The etch step *NH + HBr(g) → Br (held as an anion, near the surface but with no covalent bond to it) + *NH-H (HBr splitting its H-Br bond) on (10-10) surface of GaN with one NH2 bonded to each outermost gallium atom and one H to each outermost nitrogen atom (0.99 nm² cell) was studied in r²SCAN+rVV10 (remark: the saddle covers only a later part of the step; the saddle may be that of another motion; so low a frequency is only rough), where its lower bound on the imaginary frequency of the transition state equals 78 1/cm.
The etch step (*Si)Si(OH)3 + H2O(g) + H2O(g) → *SiH + H2O(g) + Si(OH)4(g) (H2O breaking the last Si-Si back bond, with a second H2O as the proton's relay; once the site has reacted with 2 H2O) on Si(100)-(2×1):H with one H on each dimer atom (1.18 nm² cell) was studied in r²SCAN+rVV10 (remark: the saddle may be that of another motion), where its lower bound on the imaginary frequency of the transition state equals 66 1/cm.
Within r²SCAN+rVV10, the reaction GeH2* → GeH* + H* (decomposition of an adsorbed fragment; the group's H moves to a surface Si atom that is two bonds from its site) bridging the two atoms of one dimer (Si and Si) on otherwise clean Si0.5Ge0.5(001)-2×1, strained to the lattice of Si (−2.0%) (2.36 nm² cell) (remark: one random arrangement of the alloy) is found to have a lower bound on the imaginary frequency of the transition state of 770 1/cm.
The etch step F(g) → F (on the site's own Ge), with none of the surface's bonds parted (the first reaction of F• near the Ge-Ge back bond of (*Ge)3GeCl) on Cl-terminated Ge(111) (one Cl per surface Ge atom) (1.25 nm² cell) was studied in r²SCAN+rVV10 (remark: a state is metallic, and so sensitive to the k-mesh; the etchant has already bound at the start; the saddle may be that of another motion; so low a frequency is only rough), where its lower bound on the imaginary frequency of the transition state equals 114 1/cm.
Within r²SCAN+rVV10, the reaction O-H* + SiMe(OMe)3 + H2O → O-SiMe(OMe)2* + MeOH + H2O (first ligand exchange) on (101) face of α-cristobalite (SiO2) bearing 4.9 single silanols (≡Si–OH) per square nanometre (1.63 nm² cell) (remark: so low a frequency is only rough) is found to have a lower bound on the imaginary frequency of the transition state of 156 1/cm.
The reaction Si2H6(g) → SiH3* + SiH3* (dissociative adsorption; SiH3 goes to the Ga atom and SiH3 to the P atom) at the two atoms of one dimer (bare Ga and bare P) on adsorbate-free GaP(001)-2×4 with mixed dimers (2.36 nm² cell) was studied in r²SCAN+rVV10 (remark: so low a frequency is only rough), where its lower bound on the imaginary frequency of the transition state equals 142 1/cm.
The etch step *AlF2 + HF(g) → *AlF2-F + H (on 1 O), where F is shared with Al (HF splitting its H-F bond; once the site has reacted with 2 HF) on α-Al2O3 (1-102) surface without adsorbates (1.22 nm² cell) was studied in r²SCAN+rVV10 (remark: the saddle covers only a later part of the step; so low a frequency is only rough), where its lower bound on the imaginary frequency of the transition state equals 41 1/cm.
Within r²SCAN+rVV10, the etch step CH2F2(g) → CH2F (on 1 N) + F (on 1 Si), with the surface's N-Si parted (CH2F2 breaking its C-F bond) on clean β-Si3N4(10-10) surface (1.32 nm² cell) (remark: so low a frequency is only rough) is found to have a lower bound on the imaginary frequency of the transition state of 65 1/cm.
The etch step (*As)2(*AsBr)GaBr → the surface without it + GaBr(g) (GaBr leaving; once the site has reacted with 1 Br2) on clean GaAs(110) surface (1.35 nm² cell) was studied in r²SCAN+rVV10 (remark: a structure isn't fully relaxed; it's only for a move to another site; the saddle may be that of another motion; so low a frequency is only rough), where its lower bound on the imaginary frequency of the transition state equals 109 1/cm.
Within r²SCAN+rVV10, the reaction Sb(CH3)3(g) → Sb(CH3)2* + CH3* (dissociative adsorption; Sb(CH3)2 goes to the As atom and CH3 to the Al atom) at two bonded surface atoms (bare Al and bare As) on adsorbate-free AlAs(110) (1.36 nm² cell) (remark: so low a frequency is only rough) is found to have a lower bound on the imaginary frequency of the transition state of 163 1/cm.